DFT results

Task: estimate the PBEsol on r²SCAN geometries result for a Ti vacancy (in the electrode's outer plane; nearest its centre are N at 2.1 Å, N at 2.2 Å and N at 2.2 Å) in a stack of TiN(001)/m-HfO2(010)/TiN(001) stack (remark: atoms' shifts narrowly missed their lab check; one small model of the interface; the stack has a lower, rebuilt form).
Answer: change in initial-state Ti 2p binding energy caused by the defect at one atom 2.8 Å from its centre 0.08 eV, change in initial-state O 1s binding energy caused by the defect at one atom 2.8 Å from its centre -0.38 eV, defect-induced Ti 2p BE shift without final-state effects (one atom 2.9 Å from the defect center, lower signed value of the 2 site types there) -0.01 eV, initial-state Ti 2p BE shift due to the defect for the atom with the higher of 2 distinct values 2.9 Å from its center 0.10 eV, defect-induced Ti 2p BE shift without final-state effects (one atom 3.0 Å from the defect center, lower signed value of the 2 site types there) -0.02 eV and initial-state Ti 2p BE shift due to the defect for the atom with the higher of 2 distinct values 3.0 Å from its center 0.06 eV